Computed values

According to DFT-r2SCAN, Mg3HgO4 (Pmn21) (remark: signs depend on the cell's orientation) has an ions' part of the Pockels coefficient (r33) of 2.80 pm/V, an ions' part of the Pockels coefficient (r13) of -0.93 pm/V, an ions' part of the Pockels coefficient (r23) of -0.85 pm/V, an ions' part of the Pockels coefficient (r42) of -0.81 pm/V and an ions' part of the Pockels coefficient (r51) of -0.62 pm/V. According to r²SCAN+SOC, electrons in β1-NiZn (P4/mmm) (remark: The undoped crystal's own electrons and holes change the coefficient by 10 μV/K or more up to 10²¹ per cm³ at 300 K, up to 10²¹ at 600 K and up to 10²¹ at 900 K, and the second set's often at heavier doping and lower temperature too. Those values hang on the overlap, and on giving electrons and holes the same relaxation time) has a Seebeck coefficient at 600 K (doping 1e+18 per cm³) of -7 μV/K, a Seebeck coefficient at 600 K (doping 1e+19 per cm³) of -7 μV/K, a Seebeck coefficient at 600 K (doping 1e+20 per cm³) of -7 μV/K and a Seebeck coefficient at 600 K (doping 1e+21 per cm³) of -7 μV/K. At the DFT-r2SCAN level, orthorhombic ordered Hf<sub>0.5</sub>Ti<sub>0.5</sub>O<sub>2</sub> (P2<sub>1</sub>2<sub>1</sub>2) (remark: without LO-TO splitting) shows a highest zone-center phonon of 800 cm⁻¹. According to r²SCAN+rVV10, monoclinic AgMg<sub>2</sub>InSe<sub>4</sub> (Cm) has a formation energy of -0.9 eV per atom. At the DFT-r2SCAN level, orthorhombic Ga<sub>5</sub>P<sub>3</sub>Se<sub>2</sub>S (Pmm2) (at 600 kelvin) shows a frequency below which heat is carried in 100 nm grains (50%) of 67 cm-1 and a frequency below which heat is carried in 100 nm grains (90%) of 134 cm-1. According to HSE06+SOC, monoclinic ordered Sr<sub>1.25</sub>Ca<sub>0.75</sub>Si (Pm) has a undoped conductivity over relaxation time (600 K) of 0.0021 ×10¹⁸ per Ω m s and a undoped conductivity over relaxation time (900 K) of 0.055 ×10¹⁸ per Ω m s. According to DFT-r2SCAN, monoclinic CaCuP<sub>2</sub>O<sub>7</sub> (P2<sub>1</sub>/c) has a vibrational free energy (50 K) of 90 meV/atom, a vibrational free energy (100 K) of 89 meV/atom, a vibrational free energy (200 K) of 81 meV/atom, a vibrational free energy (298 K) of 67 meV/atom, a vibrational free energy (600 K) of -7 meV/atom and a vibrational free energy (1000 K) of -157 meV/atom. According to HSE06+SOC, holes in orthorhombic ScNbO<sub>4</sub> (Pnc2) (remark: The holes are so heavy that they may hop rather than move in bands, which the calculation assumes) has a Seebeck coefficient at 900 K (doping 1e+18 per cm³) of 879 μV/K, a Seebeck coefficient at 900 K (doping 1e+19 per cm³) of 680 μV/K, a Seebeck coefficient at 900 K (doping 1e+20 per cm³) of 482 μV/K and a Seebeck coefficient at 900 K (doping 1e+21 per cm³) of 284 μV/K.